Simulation summary

Task: estimate the DD-RSH-CAM result for a neutral sulfur vacancy (V_S) (site 4 of 4) in Zn₇S₄Se₃ [Cm] (28-atom simulation cell).
Answer: theoretical widest gap in the density of states around EF 2.696 eV and theoretical ε(lowest unoccupied) − ε(highest occupied) 2.696 eV